Simulation summary

LAK ΔSCF on r²SCAN geometries gives a Ga atom (neighbours O at 1.82, 1.83 and 1.87 Å; H at 1.64 Å; nearest metal Ga at 3.11 Å; 1.64 Å from the defect) at an O vacancy holding two H (charge 0; as two H on metals; the missing O was bonded to 3 In and 1 Ga; nearest metals Ga at 1.9 Å, In at 2.3 Å, In at 2.4 Å, In at 2.8 Å and In at 3.6 Å) in underdense amorphous InGaZnO4 of density 5.53 g/cm³ (remark: not checked against measurements; a learned potential made the glass; includes a lasting rearrangement of the glass) a core-level Ga 2p binding-energy shift (relative to its element's mean in the defect-free film) of -0.12 eV.